DFT results

A beryllium-for-silicon substitution (Be_Si) in beta-SiC (1 × 10²⁰ cm⁻³ defects in the -1 charge state, 1 unpaired electron each, excluding scattering by free carriers) was studied in r2SCAN + T-matrix and Boltzmann transport (remark: this method missed its lab check on dopants that give free carriers; the defect's scattering is probably a little low; leaves out scattering by the defect's spin or reorientation; may not be converged in the phonon mesh), where its lattice thermal conductivity (LTC) at T = 200 K equals 437 W m-1 K-1, its lattice thermal conductivity (LTC) at T = 400 K equals 221 W m-1 K-1 and its lattice thermal conductivity (LTC) at T = 600 K equals 152 W m-1 K-1.